Calculated properties

formula & symmetry & case & functional & result \\
\hline
cubic FeMn (110) & Pm-3m & 5.9 Å thick film & DFT-r2SCAN & vacuum work function 4.48 eV \\
cubic Ru4Al3Ge & Im-3m & - & DFT-PBE & bulk modulus B0 212 GPa \\